DFT results

Within r²SCAN+rVV10 + spin-orbit coupling, isolated Ti adatom on an unsupported hBN monolayer (remark: the electrons may not be bound; such values missed their lab check) is found to have a (0/-1) level relative to the valence band maximum of 5.35 eV and an absolute (0/-1) transition level (vacuum level = 0) of -0.69 eV.

CoCp(CO)2 adsorbed on Si-terminated CoSi2(111) was studied in optB88-vdW//rev-vdW-DF2 (remark: the same calculation in rev-vdW-DF2 missed its lab check), where its adsorption energy E<sub>ads</sub> (negative = bound) equals -1.33 eV and its ΔE<sub>form</sub> (ref. Co(s), CH<sub>4</sub>(g), H<sub>2</sub>O(g), H<sub>2</sub>(g)) equals 8.24 eV.

Randomly distributed Au vacancies in AuAl (space group P2<sub>1</sub>/m) (6.0 defects per 100 lattice sites, i.e. 12% of the Au sublattice) was studied in DFT (PBEsol) (remark: the perfect host distorts too; a cell changed shape, which a film might not allow), where its typical nearest-neighbour Au–Au separation equals 2.89 Å, its typical d<sub>NN</sub>(Au→Al) equals 2.56 Å and its typical nearest-neighbour Al–Al separation equals 2.90 Å.

Within r²SCAN+rVV10 on r²SCAN geometries, one impact of a neutral 50 eV Ar atom on pristine Si(100) in the p(2×2) asymmetric-dimer structure (incident at 55° from the normal, on a line that passes 0.80 Å from Si at the top and 1.31 Å from Si 1.4 Å below the top, slab at 0 K) (remark: not checked against measurements; one trajectory, not a mean) is found to have a total-energy difference, final state (relaxed slab, departed species at rest) minus initial state (undisturbed slab, free projectile) of 5.53 eV.

Within r²SCAN+rVV10, the anatase polymorph of TiO<sub>2</sub> with substitution of 1 Ti by La and 1 O by F in every 8 formula units (configuration: lowest energy found, stress: zero, space group: Cm, axes: ideal anatase with a ≤ b) (remark: not checked against measurements; functionals give different space groups; from finite fields, so perhaps 2-3% low) is found to have an ion-clamped dielectric constant in the a direction of 5.13, a high-frequency dielectric constant along b of 5.63 and an optical-frequency dielectric constant for E ∥ c of 5.24.

Cr on the Be site in alpha-BeO (charge state -1, 5 unpaired electrons, free-carrier scattering neglected, defect concentration 1 × 10²⁰ cm⁻³) was studied in HSE06 (partly with r²SCAN force constants) + T-matrix and Boltzmann transport (remark: the same calculation in r2SCAN missed its lab check on dopants that give free carriers; the defect's scattering is probably a little low; leaves out scattering by the defect's spin or reorientation), where its mode-averaged phonon-defect scattering rate at 3 THz with only the interatomic force constants (IFCs) perturbed equals 1.1 ns⁻¹, its mode-averaged phonon-defect scattering rate at 4 THz with only the interatomic force constants (IFCs) perturbed equals 4.6 ns⁻¹, its mode-averaged phonon-defect scattering rate at 6 THz with only the interatomic force constants (IFCs) perturbed equals 110 ns⁻¹, its mode-averaged phonon-defect scattering rate at 8 THz with only the interatomic force constants (IFCs) perturbed equals 170 ns⁻¹, its mode-averaged phonon-defect scattering rate at 12 THz with only the interatomic force constants (IFCs) perturbed equals 120 ns⁻¹ and its mode-averaged phonon-defect scattering rate at 16 THz with only the interatomic force constants (IFCs) perturbed equals 140 ns⁻¹.

A Zn atom (bonded to 4 O at 1.95 to 2.13 Å) in amorphous In-Zn-O with In:Zn = 5:1 (defect-free, melt-quenched sample 1) was studied in HSE06 on r²SCAN geometries (remark: such values missed their lab check; a learned potential made the glass), where its ⁶⁷Zn NMR quadrupolar coupling parameter C_Q equals 20.2 MHz.

Interstitial W in zinc-blende ZnSe (space group F-43m) was studied in r²SCAN with HSE06 band edges (remark: a lower state may be missing; spin-orbit coupling matters here, and is left out; less sure for a partly filled d or f shell; the host's gap may be too narrow), where its (+2/+1) level relative to the valence band maximum equals 1.44 eV, its (+2/+1) level's depth below the conduction band minimum equals 0.98 eV, its (+1/0) level relative to the valence band maximum equals 2.17 eV and its (+1/0) level's depth below the conduction band minimum equals 0.26 eV.

Within RPBE ΔSCF on r²SCAN+rVV10 geometries, an N atom (in C4H12N2Si; bonded to 2 C and Si, and to Al of the surface) of reacted SiH2(NMe2)2 (split into C4H12N2Si (on Al and Ru) and 2 × H (on Ru)) on RuAl(110) (clean surface) (surface concentration Γ = 1.00 nm⁻²) (remark: not checked against measurements; other products may be lower) is found to have a core-level N 1s binding-energy shift (relative to N bonded to 2 C and Si in gaseous SiH2(NMe2)2, after adding the adsorbate-free surface's work function) of -0.70 eV.

Within a collision-limit estimate on ωB97M(2)//PBE0-D3(BJ), the gas-phase reaction As(CF3)3 → As(CF3)2 + CF3 (remark: not checked against measurements) is found to have a log10 of an upper bound on the high-pressure rate constant in s⁻¹ at 200 °C of -8.7, a log10 of an upper bound on the high-pressure rate constant in s⁻¹ at 300 °C of -3.7 and a log10 of an upper bound on the high-pressure rate constant in s⁻¹ at 400 °C of -0.1.

the step Al(N(CH<sub>3</sub>)<sub>2</sub>)* → Al* + N(CH<sub>3</sub>)<sub>2</sub>* on the (110) face of IrAl, Al/Ir-terminated was studied in r²SCAN+rVV10//rev-vdW-DF2 (remark: the same calculation in rev-vdW-DF2 missed its lab check), where its E<sub>a</sub> from the adsorbed reactant equals 1.42 eV.

A surface Al atom (bonded to 4 N; 0.8 Å below the surface's top heavy atom; one of 6 alike) of AlN(10-10) (clean surface) was studied in PBEsol ΔSCF on r²SCAN+rVV10 geometries (remark: its lab check passed, but had no case like this; its calibration, in a metal, may not carry over), where its aluminum 2p3/2 ionisation energy referred to the vacuum level and calibrated against one measured line equals 77.12 eV.

An H atom (neighbours In at 1.89 Å (which has 5 O), In at 2.04 Å (5 O), In at 2.22 Å (5 O); nearest O at 2.53 and 2.60 Å) at interstitial H (charge -1; as H on metal; nearest metals In at 1.9 Å, In at 2.0 Å, In at 2.2 Å, Zn at 2.9 Å and Ga at 3.2 Å) in amorphous 2:2:1 indium-gallium-zinc oxide was studied in LAK on r²SCAN geometries (remark: such values missed their lab check, which had only other elements; a learned potential made the glass; usually not the lowest form at this charge), where its electric quadrupole coupling constant C_Q of the ²H nucleus equals 0.032 MHz and its η (EFG) equals 0.80.

O trapped at a vacancy of Al in TiAlN2 (space group I41/amd) (O next to 2 Al and 3 Ti and 1 N, host N displaced off the lattice sites) was studied in DFT (r2SCAN), where its Bader charge on O equals -1.53 e and its V<sub>Bader</sub>(O) equals 10.7 Å3.

The reaction Si-C + H2 → Si-H + H-C of one molecule with one Si-C bond in a-SiCN:H with 39 at.% H (modeled as Si<sub>36</sub>N<sub>22</sub>C<sub>28</sub>H<sub>54</sub>) (one site picked for a low-lying TS, d(Si–C) = 1.95 Å, attacked Si bound to 2 N + 2 C, leaving C to 1 H + 3 Si, ∠Si–C–X = 85°, 108°, 122°) was studied in transition-state theory on r²SCAN+rVV10 (remark: not checked against measurements; the glass is a bond-switching model; no tunnelling or back reaction), where its log10(A/s⁻¹) at 900 °C (ZPE term included in A) equals 10.5.

An O atom (bonded to 2 Ga and 1 Zn; 2.67 Å from the defect) at an O vacancy (charge +2; the missing O was bonded to 2 In and 1 Zn; nearest metals Zn at 2.8 Å, In at 2.9 Å, Zn at 3.2 Å, In at 3.3 Å and Ga at 3.6 Å) in low-density a-InGaZnO<sub>4</sub> (ρ = 5.53 g/cm³) was studied in DFT (r2SCAN) (remark: such values missed their lab check; a learned potential made the glass), where its ¹⁷O QCC (C_Q) equals 4.92 MHz and its η (EFG) equals 0.28.

An O atom (of a hydroxyl; neighbours Zn at 1.97 Å (which has 5 O), In at 2.10 Å (6 O); H at 1.011 Å; 1.01 Å from the defect) at interstitial H (charge +1; as a hydroxyl; nearest metals Zn at 2.3 Å, In at 2.5 Å, Zn at 2.7 Å, Zn at 2.7 Å and Zn at 2.8 Å) in amorphous In-Zn-O with In:Zn = 1:3 was studied in LAK with a full core hole on r²SCAN geometries (remark: such values missed their lab check; a learned potential made the glass; includes a lasting rearrangement of the glass), where its O K-edge onset energy relative to that of the same atom in the defect-free cell equals 1.36 eV and its ΔE<sub>centroid</sub> (O K-edge XAS, relative to the same atom without the defect) equals 1.36 eV.

Within r²SCAN+rVV10, P42/nmc ZrO<sub>2</sub> containing 6.25 cation% Y, 3.12 cation% Ti and compensating vacancies on 1.56% of O sites (relaxed lattice parameters and positions (zero stress), one Zr<sub>29</sub>Y<sub>2</sub>TiO<sub>63</sub> SQS, no configurational averaging) is found to have a mean Z* of Y of 4.02 e, a mean Z* of Zr of 5.42 e, a mean Z* of Ti of 4.93 e and a mean Z* of O of -2.70 e.

Within r²SCAN+rVV10, a freestanding (111)-oriented film of cubic HfO<sub>2</sub> (P-43m, 3 cation layers thick) (bare slab, symmetry preserved) (remark: the same calculation in HSE06 missed its lab check; keeps its phase only while its symmetry is held; the k-mesh can miss a band edge) is found to have a depth of the bulk valence band maximum below the higher of the two surface vacuum levels of 7.73 eV and an ionization energy (IE) from the bulk VBM to the lower of the two faces' vacuum levels of 7.70 eV.

Within r²SCAN+rVV10, a Ga dangling bond (backed by three N) near the interface of SiO2 on the polar faces of GaN (0.7 Å into the GaN from interface 1, the Ga face, (0001), of GaN against SiO2, total charge 0, reaction: Ga-H + H2O → Ga-OH + H2) (remark: one path at one site in one model; an end point may not be fully relaxed; not checked against measurements) is found to have a ΔE<sub>IS</sub> relative to a lone neutral passivated DB and H<sub>2</sub>O gas of -2.01 eV.

Within PBE0-D3(BJ)//ωB97X-D3(BJ), the gas-phase ion-pair formation e⁻ + Hacnac → CH3NHC(CH)CH3⁺ (rearranged) + CH3CO⁻ + e⁻ (parent molecule: 4-methylamino-3-penten-2-one) (remark: not checked against measurements) is found to have a thermodynamic threshold (T = 0 K) of 8.98 eV.

Within LC-ωPBE + transition-state theory with a kT/h prefactor, an N dangling bond bonded to two Al and one Ga, close to the interface of SiO<sub>2</sub> on polar Al<sub>0.25</sub>Ga<sub>0.75</sub>N faces (0.8 Å into the Al0.25Ga0.75N from interface 2, the N face, (000-1), of Al0.25Ga0.75N against SiO2, total charge 0, reaction: N• + H2 → N-H + H) (remark: one path at one site in one model; not checked against measurements) is found to have a log10(k<sub>rev</sub>/s⁻¹) with zero-point energy correction at 125 °C of 3.2 and a log10(k<sub>rev</sub>/s⁻¹) with zero-point energy correction at 400 °C of 7.4.

Within DFT (r2SCAN), monoclinic (P21/c) HfO2 with Gd on 6.25% of the cation sites and Nb on 6.25% of the cation sites (stress-free, one quasi-random Hf28Gd2Nb2O64 cell) (remark: not checked against measurements) is found to have a mean optical dielectric constant of 4.65.

Fe on the Ga site in monoclinic Ga<sub>2</sub>O<sub>3</sub> (charge +1, spin 2, on the Ga site with 6 O at a mean 2.00 Å, about C1 symmetry, nucleus: O with 1 Fe at 1.87 Å and 2 Ga at 1.88 Å, 1.87 Å from the atom with the most spin) was studied in DD-PBE0 on HSE06 geometries (remark: the ground state is unsure), where its ¹⁷O A<sub>iso</sub> equals -7.46 MHz, its ¹⁷O axial hyperfine parameter b with A∥ = a + 2b equals -2.56 MHz, its ¹⁷O NQCC equals 6.84 MHz and its Voronoi spin population of the atom equals 0.045 electrons.